First-principles data

## fluorinated β-Ga2O3(010) with 11.6 F/nm², ligand transfer F* + Zn(CH3)2 → CH3* + ZnF(CH3), which hands CH3 to a top Ga atom (originally bonded to 3 F and 2 O), 1.37 nm² cell
rev-vdW-DF2//r2SCAN+rVV10 results
remark: not checked against measurements; the surface is metastable, as it has a lower form
reaction energy before product desorption, relative to the separated reactants: -1.39 eV
overall reaction energy for the lowest-energy surface structure found, separated reactants to separated products: -0.37 eV

## H2 on the Al/Co-terminated (110) surface of CoAl at an initial CH3 coverage of 7.7 nm⁻², 0.91 nm² cell
optB88-vdW//rev-vdW-DF2 results
remark: the same calculation in rev-vdW-DF2 missed its lab check on clean surfaces; it may split as it lands; an adsorbed state may be short-lived
ΔΔE_ads vs. clean surface (positive = weaker binding): -0.03 eV

## calcium difluoride [Fm-3m, no. 225], Na replacing Ca neighboring O replacing F, charge +2, Cs symmetry, local vibrational mode: the highest of 2, mainly a stretch of F-O
RPBE at r2SCAN's lattice results
remark: the structure may be metastable in r2SCAN; the structure changed as it relaxed
harmonic wavenumber for a supercell of 72 lattice sites with single-k-point sampling: 823 cm⁻¹

## bare Rh(111) substrate, ordered monolayer of the alcohol C4H10O (R-OH → RO* + ½ H2, R = butyl), 4.6 molecules per nm², 2 per cell
rev-vdW-DF2 results
remark: this kind of calculation missed its lab check
monolayer height, measured from the uncoated surface's highest atom to the molecules' highest atom with H omitted: 5.8 Å